Simulation summary

Crystal; Case; Theory; Remark; Median permeation activation energy EP (5 cells, maximum along the most favorable pathway through the glass, measured from the free gas) [eV]; Median migration energy Em of 5 model cells (deepest site to the peak of the lowest-barrier path across the glass) [eV]
SiO2 (amorphous, densified); one Ne atom; PBE0-D3(BJ) on r2SCAN+rVV10 geometries; "not checked against measurements; the glass is a bond-switching model"; 0.98; 1.06